(100) HfF4, reaction Hf* + 4 F* + H2O(g) → Hf vacancy + HfF3(OH)(g) + HF(g) at a top Hf atom (originally bonded to 6 F), 1.52 nm² slab cell; r2SCAN+rVV10 (remark: this method missed its lab check on which materials etch); overall ΔE per removed atom 4.14 eV